First-principles data

AuAgCu₂ (space group No. 123); LDA (remark: doubtful: it relaxed to a cell whose proportions differ from the given one's by over 8%); calculated band gap: 0.00 eV